Simulation summary

crystal, system, method, remark, onset of the O K-edge absorption (where the cross-section reaches 0.25 Mb) [eV], centroid of the O K-edge absorption (over 528 to 548 eV) [eV], peak energy of the O K-edge absorption (1st of 2 peaks) [eV], peak energy of the O K-edge absorption (2nd of 2 peaks) [eV]
glassy InGaZnO4, "O atom (neighbours Zn at 1.95 Å (which has 4 O), Zn at 1.97 Å (4 O), In at 2.14 Å (6 O), In at 2.28 Å (6 O)), defect-free, quenched sample 2, 1 eV broadening, energy scale calibrated to ZnO's measured peak", r2SCAN with half a core hole, such values missed their lab check; a learned potential made the glass, 531.58, 538.67, 533.6, 538.5